Computed values

[r²SCAN+U] GaV2O5 in C2/c, at 300 K: median speed (heat carriers along the worst direction) = 1.9 km/s, median lifetime (heat carriers along the worst direction) = 2.4 ps
[r²SCAN+U+rVV10] InCrCl6 in C2, at 600 K: median speed (heat carriers along the best direction) = 2.1 km/s, median lifetime (heat carriers along the best direction) = 6.5 ps